DFT results

Rh(hfac)(CO)2 adsorbed on Rh(211) precovered with 11.2 B per nm² (1.78 nm² cell, hfac: hexafluoroacetylacetonate) was studied in rev-vdW-DF2, where its net Bader charge on the adsorbate equals -0.83 e, its work function change on adsorption equals 0.39 eV and its highest harmonic wavenumber of the adsorbate equals 2999 cm-1.
NO adsorbed on Mo(110) precovered with 10.7 CO per nm² (1.12 nm² cell) was studied in rev-vdW-DF2, where its net Bader charge on the adsorbate equals -1.28 e, its work function change on adsorption equals 0.15 eV and its highest harmonic wavenumber of the adsorbate equals 795 cm-1.